Simulation summary

Q: What does ωB97X-D3(BJ) give for the transition state of the gas-phase protolysis Rh(EtCp)(CO)2 + CH3SH → Rh(CH3S)(CO)2 + EtCpH (singlet path; EtCpH: 1-ethylcyclopentadiene)?
A: The imaginary frequency ν‡ (absolute value) is 1035 cm^-1 and the Σq_Hirshfeld (atoms of reactant 1) is -0.01 e.

Task: estimate the HSE06 hybrid DFT result for a complex of one oxygen vacancy and 2 hydrogen atoms near the interface of orthorhombic-phase Hf0.5Zr0.5O2(100) on amorphous SiO2 (3.0 Å into the orthorhombic Hf0.5Zr0.5O2 from interface 1) (remark: one site in one model).
Answer: net spin moment, q = +2 0.00 μB

Q: What does LAK ΔSCF on r²SCAN geometries give for an added N atom (bonded to 1 Al at 1.93 Å, 2 Hf at 2.05 to 2.06 Å and 1 Ti at 2.23 Å; 1.7 Å into the monoclinic HfO2(001) from the electrode's outer plane) at N on O's site (1.7 Å into the monoclinic HfO2(001) from the electrode's outer plane) in a stack of monoclinic HfO2(001) between Ti3AlC(001) electrodes (remark: atoms' shifts narrowly missed their lab check; one small model of the interface; atoms move off their sites; the stack's own moments are left out; the oxide's binding energies are probably too high)?
A: The N 1s XPS peak position in binding energy (E_F = 0, calibrated to one measured peak) is 396.45 eV.

Task: estimate the HSE06-D3(BJ)//r²SCAN+rVV10 result for the ligand transfer F* + AlCl(CH3)2 → Cl* + AlF(CH3)2, which hands Cl to a top Zr atom (originally bonded to 5 F and 3 O; already with 2 Cl in place of as many F) on m-ZrO2(-111) fluorinated to 18.0 F per nm² (1.33 nm² cell) (remark: not checked against measurements; the ligand ends on another atom; the starting surface has a lower form; the surface is metastable, as it has a lower form).
Answer: ΔE_rxn from the most strongly bound state found to the separated products 1.90 eV

Q: What does PBE0-D3(BJ) give for the gas-phase reaction Y(SiH3)3 → Y(SiH3)2 + SiH3 (remark: not checked against measurements)?
A: The ΔrS(298 K, 1 bar) is 138 J/(mol K).

Task: estimate the ωB97M-V//ωB97X-D3(BJ) result for the gas-phase abstraction Ni(dmap)2 + CH3 → Ni(CH3N(CH3)CH2C(CH3)O)(dmap) + CH4 (dmap: 1-dimethylamino-2-propoxide) (remark: this method missed its lab check on transition metals' reaction enthalpies).
Answer: H(products) − H(reactants) at 298 K -101.2 kJ mol⁻¹, Gibbs free energy of reaction at 100 °C and 1 bar -114.4 kJ mol⁻¹, Gibbs free energy of reaction at 200 °C and 1 bar -117.0 kJ mol⁻¹, Gibbs free energy of reaction at 300 °C and 1 bar -119.3 kJ mol⁻¹ and Gibbs free energy of reaction at 400 °C and 1 bar -121.4 kJ mol⁻¹

Q: What does PBE0-D4//rev-vdW-DF2 give for gaseous MgC12H20N2 in the saturated vapor over solid Mg2(C8H11N2)2(tBu)2 (C8H11N2 has SMILES CC(C)N=Cc1ccc[n-]1) (molecular crystal, space group P-1, 1 formula unit per primitive cell) (remark: the same calculation in rev-vdW-DF2 missed its lab check on differences between like compounds; melting and decomposition are ignored; this method overstates metal-organics' vapor pressures, on average over tenfold)?
A: The vapour-phase mole fraction at the temperature where the vapour pressure reaches 1 Torr is 0.27.

Q: What does r2SCAN meta-GGA give for a Ga atom (bonded to 4 O; 3.71 Å from the defect) at an O vacancy holding one H (charge +1; as H on metal; the missing O was bonded to 4 In; nearest metals In at 2.0 Å, In at 2.0 Å, In at 2.3 Å, In at 3.6 Å and In at 3.6 Å) in amorphous indium gallium zinc oxide with an atomic ratio of In:Ga:Zn = 5:1:3 (remark: not checked against measurements; a learned potential made the glass; without the cell's charged background, about 0.2 eV higher per unit of positive charge; with the core hole its sign may differ)?
A: The Ga 1s XPS binding energy shift (initial-state approximation) referenced to the mean of all Ga sites in the defect-free film is -0.04 eV and the initial-state contribution to the Ga 1s binding energy shift, referenced to the same atom with no defect present is -0.14 eV.